Calculated properties

| Crystal | Symmetry | System | Functional | Remark | Result |
|---|---|---|---|---|---|
| C | Fd-3m | Nb on C's site, net spin 0 μB at charge +1 and 1 μB at charge 0 | r²SCAN | - | offset ΔQ of the potential energy curve minima for charge states +1 and 0 5.15 amu^½ Å; largest atomic displacement between the +1 and 0 charge states 0.50 angstrom |
| beta-Ga2O3 | C2/m | C on O's site next to Ti on Ga's site, charge 0, spin 1/2, on the Ga site with 6 O at a mean 2.00 Å and the O site with 3 Ga at a mean 1.87 Å, about Cs symmetry, nucleus: O with 3 Ga at 1.84 to 1.96 Å, 3.02 Å from the atom with the most spin | HSE06 | this charge is never the stable one | p contribution to the site's PAW-sphere spin magnetisation 0.017 electrons |
| MeOH adsorbed on AlN(0001), with OH on three in four of the top Al atoms and H2O on the rest | - | coverage 1.00 per nm², intact | HSE06-D3//r2SCAN+rVV10 | not checked against measurements; the slab has an unscreened polarization field; the surface is metastable, as it has a lower form | adsorption energy E_ads (negative = exothermic) -0.77 eV |
| an adlayer of CH3O on Si/Ti-terminated Ti5Si3(0001) | - | 1.44 nm² cell | r2SCAN+rVV10//rev-vdW-DF2 | not checked against measurements; run without spin, with rev-vdW-DF2's change with spin added | mean formation energy per adsorbate at 6.9 per nm², referenced to CH4(g), H2O(g) and H2(g) -0.47 eV; mean formation energy per adsorbate at 8.3 per nm², referenced to CH4(g), H2O(g) and H2(g) -0.31 eV; mean formation energy per adsorbate at 9.0 per nm², referenced to CH4(g), H2O(g) and H2(g) -0.16 eV |